Computed values

## VSiC2 (P3m1), neutral interstitial C (C(i)), 32-atom host supercell
PBE results
remark: doubtful: the average over energy may be far from the value at the Fermi level itself, and can even change the other way
mean density of states in a window of roughly ±0.4 eV centred on EF: 0.421 states/eV per atom

## NbTa2N3 (P3), Sb-on-Nb substitution (Sb(Nb)) (3-fold site), substituted fraction x = 1/6
PBEsol results
mean density of states in a window of roughly ±0.4 eV centred on EF: 0.127 states/eV per atom

## Ti7HfSi8 (Pm)
PW91 results
mean density of states in a window of roughly ±0.4 eV centred on EF: 0.408 states/eV per atom

## AlCu6Ti (Pmm2), neutral antisite Al on the Ti sublattice (Al(Ti)), 32-atom host supercell
r²SCAN results
mean density of states in a window of roughly ±0.4 eV centred on EF: 0.394 states/eV per atom

## Ni2Pt (P-3m1), Al-on-Ni substitution (Al(Ni)), Al doping level: 25%
r²SCAN results
mean density of states in a window of roughly ±0.4 eV centred on EF: 0.913 states/eV per atom
electron spin polarization in an energy window around EF: -48.15 %
total spin moment ms of the cell: 1.851 Bohr magnetons
maximum local spin moment: 0.888 Bohr magnetons

## Ta2Se (P4/nmm), Br-on-Se substitution (Br(Se)), substituted fraction x = 1/8
r2SCAN+D3(BJ) results
mean density of states in a window of roughly ±0.4 eV centred on EF: 0.527 states/eV per atom

## orthorhombic PdSe2, neutral antisite Se on the Pd sublattice (Se(Pd)), 24-atom host supercell
LDA results
remark: doubtful: the average over energy may be far from the value at the Fermi level itself, and can even change the other way
mean density of states in a window of roughly ±0.4 eV centred on EF: 0.560 states/eV per atom

## Si3C (R-3m), P-on-Si substitution (P(Si)) (next to 3 C), P doping level: 16.7%
GFN1-xTB (tight binding) results
mean density of states in a window of roughly ±0.4 eV centred on EF: 0.263 states/eV per atom

## NiCoTi2Si8 (Cmmm)
LDA results
mean density of states in a window of roughly ±0.4 eV centred on EF: 0.385 states/eV per atom

## Cu4SiGeO8 (I-4m2)
PBE+D3 results
mean density of states in a window of roughly ±0.4 eV centred on EF: 0.514 states/eV per atom

## Ru2NbTi (P4/mmm), Au-on-Ru substitution (Au(Ru)), substituted fraction x = 1/16
r²SCAN results
remark: doubtful
mean density of states in a window of roughly ±0.4 eV centred on EF: 0.699 states/eV per atom

## PtNi3Al4 (P4/mmm), Ag substituting for Ni (site 2 of 2), 8.33% Ag
LDA results
mean density of states in a window of roughly ±0.4 eV centred on EF: 0.392 states/eV per atom

## Pt4GeSi (Cmmm), Sb-on-Ge substitution (Sb(Ge)), substituted fraction x = 1/4
PBE results
mean density of states in a window of roughly ±0.4 eV centred on EF: 0.276 states/eV per atom

## TiTaNb2C4 (P4mm)
PBEsol results
mean density of states in a window of roughly ±0.4 eV centred on EF: 0.328 states/eV per atom

## A15 V3Si, Zn-on-Si substitution (Zn(Si)), Zn doping level: 12.5%
PBE results
remark: doubtful
mean density of states in a window of roughly ±0.4 eV centred on EF: 1.211 states/eV per atom

## AlCo8NbTa2 (C2/m)
r²SCAN results
mean density of states in a window of roughly ±0.4 eV centred on EF: 0.600 states/eV per atom

## AlNi (R-3m), +1.6% biaxial epitaxial strain on (0001), i.e. {111} referred to the cubic parent cell
WC results
mean density of states in a window of roughly ±0.4 eV centred on EF: 0.501 states/eV per atom

## Ta2NbB2 (P4/mbm)
WC results
mean density of states in a window of roughly ±0.4 eV centred on EF: 0.298 states/eV per atom

## NbSi3C4 (P3m1), Ga-on-Nb substitution (Ga(Nb)), substituted fraction x = 1/4
MS2 results
mean density of states in a window of roughly ±0.4 eV centred on EF: 0.137 states/eV per atom

## NaNb2O5 (Cmmm)
r²SCAN results
mean density of states in a window of roughly ±0.4 eV centred on EF: 0.185 states/eV per atom

## LiB4Ge (Pmmm), Zn substituting for Li, 1 in 4
PBE results
mean density of states in a window of roughly ±0.4 eV centred on EF: 0.254 states/eV per atom

## Au2InGa2 (P63/mmc), neutral Au-on-Ga antisite, 30-atom cell
PBE results
mean density of states in a window of roughly ±0.4 eV centred on EF: 0.365 states/eV per atom

## NiPtSi2 (Pmn21), Al-on-Ni substitution (Al(Ni)), substituted fraction x = 1/8
PBE results
mean density of states in a window of roughly ±0.4 eV centred on EF: 0.340 states/eV per atom

## W3NbS4Se4 (Pm), neutral antisite Se on the W sublattice (Se(W)) (next to 2 S and 4 Se), 24-atom host supercell
LDA results
mean density of states in a window of roughly ±0.4 eV centred on EF: 0.399 states/eV per atom